DFT results

Calculations on Ti2CaBaO6 (Fm-3m, No. 225) with MACE-MPA-0 (machine-learned potential) yield a formation energy of -3.21 eV per atom.
Calculations on AuGeLu (P6$_{3}$mc) with r2SCAN yield a formation energy of -0.83 eV per atom.
Calculations on MgZn3F8 (Immm) with PET-MAD-S 1.6+D3(BJ) (machine-learned potential) yield a formation energy of -2.93 eV per atom.
With PET-OMat-S (machine-learned potential), we obtain for AlInN$_{4}$Sc$_{2}$ (C2/m) a formation energy of -1.13 eV per atom.
With PBEsol, we obtain for GaN$_{8}$Sc$_{6}$Y (Pmm2) (remark: doubtful: it includes the strain energy of another functional's geometry) a formation energy of -2.01 eV per atom.
Calculations on NbP2 (C2/m) with PBE (remark: doubtful: it includes the strain energy of another functional's geometry) yield a formation energy of -0.69 eV per atom.
Calculations on CoO$_{6}$Pb$_{2}$Re (I4/m) with PBE yield a formation energy of -1.21 eV per atom.
With LAK, we obtain for NiCuAl2 (Cm) (remark: doubtful: it includes the strain energy of another functional's geometry) a formation energy of -0.37 eV per atom.
Calculations on AlC$_{3}$Hf$_{4}$ (P6$_{3}$/mmc) with PBE yield a formation energy of -0.88 eV per atom.
With PET-OMat-S (machine-learned potential), we obtain for Ge$_{4}$TiV (F222) a formation energy of -0.30 eV per atom.
With r2SCAN, we obtain for CuNi$_{4}$Sn$_{5}$ (P4/m) a formation energy of 0.16 eV per atom.
Calculations on CdGeTe2 (I4/mcm) with SevenNet-0 (machine-learned potential) (remark: doubtful: it includes the strain energy of another functional's geometry) yield a formation energy of -0.07 eV per atom.